Simulation summary

We ran r2SCAN+rVV10 shifted to the HSE06 gap on monoclinic C$_{10}$H$_{16}$O$_3$ (space group P2$_1$) and found that its direct optical absorption onset E$_{onset}$ at 1 μm⁻¹ is 6.45 eV, its computed optical absorption onset relative to E$_g$ is 0.66 eV, its direct optical absorption onset E$_{onset}$ at 10 μm⁻¹ is 7.72 eV, its absorption coefficient at 589 nm from direct transitions is 0.00 per μm and its ideal PCE at 0.5 μm absorber thickness (direct transitions only) is 0.0 %.

When orthorhombic ZrFeB$_4$ (space group Pbam) is calculated with DFT-r2SCAN, the density of states at the Fermi level is 0.24 per eV per atom.

We ran DFT-r2SCAN on tetragonal NiPt$_3$ (space group I4/mmm) and found that its density of states at the Fermi level is 1.24 per eV per atom.

We ran r2SCAN+U on tetragonal ZnNi$_2$O$_4$ (space group I4$_1$/a) and found that its magnetic moment on the nickel atom is 1.00 μ_B.

When tetragonal Pt$_8$Ga (space group I4/mmm) is calculated with DFT-r2SCAN, the electronic density of states N(E$_F$) with SO coupling is 0.98 per eV per atom.

We ran r2SCAN+U on trigonal ZnCoSnF$_6$ (space group P312) and found that its energy separation to the next valence band of the same spin is 0.15 eV.

We ran r2SCAN+rVV10 on rhombohedral Cs$_3$Pa$_3$ZrTe$_8$ (space group R-3m) and found that its Zr quadrupolar coupling constant C$_Q$ (absolute value) is 1.79 MHz and its frequency of the uppermost Zr NQR line is 0.536 MHz.

When C2H6CsNO4S2 (space group P21/c) is calculated with r2SCAN+rVV10, the computed energy gap is 6.31 eV.

When tetragonal PuMo$_2$Si$_2$C (space group P4/mmm) is calculated with DFT-r2SCAN, the absorption cross section per particle volume (C$_{abs}$/V) for a small sphere immersed in water, 400 to 700 nm is 13 μm²/μm³ and the absorption cross section per particle volume (C$_{abs}$/V) for a small sphere immersed in water, 700 to 1350 nm is 4.6 μm²/μm³.

When monoclinic CsKMgCl$_4$ (space group P2$_1$/m) is calculated with r2SCAN+rVV10, the hull distance is 55 meV/atom, the crystal binding energy relative to isolated atoms is 3.53 eV per atom and the mass density is 2.63 g/cm³.

We ran DFT-r2SCAN on KIrAsO6 (space group P312) and found that its electric field gradient V$_{zz}$ at K is -2.80 ×10²¹ V/m², its η of the EFG at K is 0.00, its K quadrupolar coupling constant C$_Q$ (absolute value) is 4.09 MHz, its frequency of the uppermost K NQR line is 2.04 MHz, its electric field gradient V$_{zz}$ at As is 2.40 ×10²¹ V/m² and its η of the EFG at As is 0.08.

We ran r2SCAN+rVV10 on monoclinic Cs$_2$MgNp$_2$Se$_6$ (space group C2/m) and found that its electron density-of-states effective mass is 15 m_0, its N$_c$ at room temperature is 1.4e+21 per cm³, its energy offset of the next same-spin conduction band is 0.02 eV, its hole effective mass is 10 m_0, its hole DOS effective mass is 8.3 m_0 and its valence band effective density of states N$_v$ at room temperature is 6e+20 per cm³.